{"compound": "ordered Mg₀.₅Zn₀.₅S₀.₇₅Se₀.₂₅", "space_group": "No. 156", "system": "(10-10) biaxial strain, ε∥ = +2.4%, ε⊥ = 0", "method": "GGA-PBEsol", "nearest-neighbor distance averaged over all atoms [Å]": 2.412, "minimum first-shell distance around Zn [Å]": 2.355, "distance from zinc to the furthest atom in its first coordination sphere [Å]": 2.416}
{"compound": "BaHfAsBi", "space_group": "R3m", "system": "on the lattice of BaHfSbBi", "method": "GGA-PBE", "nearest-neighbor distance averaged over all atoms [Å]": 3.061, "mean bond length between the As site and its 3 nearest neighbours [Å]": 2.860}